HSE06 hybrid DFT run on Ag4Hg3Sn2Se9 in P1, Se vacancy, site 1a: -0.04 0.34 0.41 (remark: further charges may be stable) finished: transition level above valence band (+2/0) = 0.23 eV, transition level below conduction band (+2/0) = 0.77 eV
HSE06 hybrid DFT run on layered perovskite Sr2TiO4, interstitial H finished: transition level above valence band (+1/0) = 3.52 eV, transition level below conduction band (+1/0) = 0.00 eV
r2SCAN with HSE06 band edges run on Bi2(SeO3)2(SeO4) in C2/c, N incorporated on the O sublattice, crystallographic site 8f, atomic coordinates (0.21, 0.4, 0.02) finished: transition level above valence band (+3/+2) = 1.50 eV, transition level below conduction band (+3/+2) = 3.49 eV
r2SCAN with HSE06 band edges run on Li6NBr3 in Ibca, C incorporated on the N sublattice, site 8a: 0 0 0 finished: transition level above valence band (+1/0) = 1.23 eV, transition level below conduction band (+1/0) = 2.25 eV, transition level above valence band (0/-1) = 2.60 eV, transition level below conduction band (0/-1) = 0.88 eV
HSE06 hybrid DFT run on Se2S in C2, F incorporated on the S sublattice finished: transition level above valence band (+1/0) = 0.50 eV, transition level below conduction band (+1/0) = 1.55 eV, transition level above valence band (0/-1) = 1.23 eV, transition level below conduction band (0/-1) = 0.82 eV
DD-RSH-CAM run on BiPS4 in Ibca, Zr on Bi's site, site 8e at 0 0.25 0.11 (remark: further charges may be stable) finished: transition level above valence band (+1/0) = 2.30 eV, transition level below conduction band (+1/0) = 0.22 eV
HSE06 hybrid DFT run on chalcopyrite CdGeP2 in I-42d, P on Ge's site (remark: further charges may be stable) finished: transition level above valence band (+1/-1) = 1.55 eV, transition level below conduction band (+1/-1) = 0.12 eV
DD-RSH-CAM run on Cd5OS4 in I-4m2, F incorporated on the O sublattice finished: transition level above valence band (+1/0) = 2.25 eV, transition level below conduction band (+1/0) = 0.02 eV
HSE06 hybrid DFT run on BaPd2S4 in P21/m, S vacancy, atomic position 2e: 0.8, 0.25, 0.51 finished: transition level above valence band (+1/0) = 0.41 eV, transition level below conduction band (+1/0) = 1.37 eV
DD-RSH-CAM run on TeSe2 in R-3m, F incorporated on the Se sublattice finished: transition level above valence band (+1/0) = 0.34 eV, transition level below conduction band (+1/0) = 0.00 eV
HSE06 hybrid DFT run on SnS2 in Fd-3m, antisite Sn on the S sublattice (remark: further charges may be stable) finished: transition level above valence band (+4/+2) = 1.30 eV, transition level below conduction band (+4/+2) = 0.78 eV, transition level above valence band (+2/0) = 1.75 eV, transition level below conduction band (+2/0) = 0.32 eV, transition level above valence band (0/-2) = 2.06 eV, transition level below conduction band (0/-2) = 0.01 eV
PBE0 run on monoclinic ZrO2 in P21/c, Ga on Zr's site next to Ge on Zr's site finished: transition level above valence band (0/-1) = 1.26 eV, transition level above valence band (-1/-3) = 4.27 eV
HSE06 hybrid DFT run on Ag4P2S7 in C2/c, Li incorporated on the Ag sublattice, crystallographic site 8f, atomic coordinates (0.24, 0.21, 0.66) finished: transition level above valence band (0/-2) = 2.26 eV, transition level below conduction band (0/-2) = 0.64 eV
DD-RSH-CAM run on BaAl2O(BO3)2 in R32, Si incorporated on the B sublattice finished: transition level above valence band (+1/0) = 5.32 eV, transition level below conduction band (+1/0) = 3.92 eV, transition level above valence band (0/-1) = 6.87 eV, transition level below conduction band (0/-1) = 2.38 eV
PBE0 run on hexagonal La2O3 in P-3m1, La vacancy (remark: the host may rearrange around v_La(0); the host may rearrange around v_La(-1)) finished: transition level above valence band (0/-1) = 1.46 eV
r2SCAN+rVV10 with HSE06 band edges run on KLaTe2 in R-3m, Te interstitial (remark: further charges may be stable) finished: transition level above valence band (+2/0) = 0.25 eV, transition level below conduction band (+2/0) = 1.95 eV, transition level above valence band (0/-2) = 2.15 eV, transition level below conduction band (0/-2) = 0.06 eV